Simulation summary

Na3CdIn3Br8 in R-3m by r2SCAN+rVV10 shifted to the HSE06 gap => index of refraction at 589 nm for light polarized perpendicular to the c-axis 2.06, refractive index at 589 nm for light polarized along c 2.14
Rb2K2OI2 in I4/mmm, #139 by r2SCAN+rVV10 shifted to the HSE06 gap => index of refraction at 589 nm for light polarized perpendicular to the c-axis 1.74, refractive index at 589 nm for light polarized along c 1.79